Simulation summary

Task: estimate the DD-PBE0 on HSE06 geometries result for Cr on Si's site in Si2N2O [Cmc21] (charge +1, spin 1/2, about C1 symmetry).
Answer: total spin population on the Cr atoms 1.17 electrons, total spin population on the N atoms -0.22 electrons, total spin population on the O atoms 0.01 electrons and total spin population on the Si atoms 0.04 electrons

Task: estimate the PBEsol on HSE06 geometries result for a Cr dopant on a Si site (Cr<sub>Si</sub>) in zincblende SiGe (ordered alloy, q = -1, S = 3/2, approximately C_3v symmetry) (remark: may be spin-contaminated).
Answer: total spin population on the Cr atoms 3.05 electrons, total spin population on the Ge atoms -0.23 electrons and total spin population on the Si atoms 0.18 electrons